Calculated properties

Task: estimate the DFT-PBE result for In substituting for Sn in SnSi2Ge3 (No. 156) (1 of 4 replaced).
Answer: D(E) averaged from about 0.4 eV below to about 0.4 eV above E_F 0.106 states/eV per atom

Task: estimate the PET-OMAD-S+D3(BJ) (machine-learned potential) result for the (010) surface plane of YInB2N4 (No. 8) (film 7.2 angstroms in thickness).
Answer: specific surface energy 0.64 J m-2

Task: estimate the AM05 result for a neutral O interstitial in bixbyite In2O3 (Ia-3) (40-atom cell, O-rich) (remark: doubtful: it includes the strain energy of another functional's geometry).
Answer: formation energy E_f 1.56 eV

Q: What does DFT-r2SCAN give for Hf2Ni2Sn (No. 127) (remark: doubtful: it includes the strain energy of another functional's geometry)?
A: The ΔE_f is -0.58 eV per atom.

Task: estimate the optB88-vdW result for Mo substituting for Zr in ZrTi2N3 (I4/mmm) (1 in 5) (remark: doubtful: it includes the strain energy of another functional's geometry).
Answer: substitutional energy 2.87 eV

Q: What does DFT-PBE give for the (110) surface of InTe (C2/m) (12.4 Å film)?
A: The ionisation energy is 5.14 eV.

Task: estimate the SevenNet-l3i5 (machine-learned potential) result for Be6MnFeCo2Zn6 (No. 121).
Answer: highest phonon frequency at q = 0 for the cell used in the calculation 434.8 cm-1 and excess enthalpy over a mechanical mixture of P-4m2 Be3MnCoZn3 and P-4m2 Be3FeCoZn3 -4.912 meV/atom

Q: What does DFT-PBE give for RhCo2 (No. 187)?
A: The D(E) averaged from about 0.4 eV below to about 0.4 eV above E_F is 1.115 states/eV per atom, the degree of spin polarisation around E_F is -30.06 % and the highest spin moment of any atom is 1.971 μB.